At the N12 level, rhombohedral KB2NbO6 (R-3) (remark: without LO-TO splitting) shows a highest-frequency Γ mode without LO–TO splitting of 1246 cm⁻¹.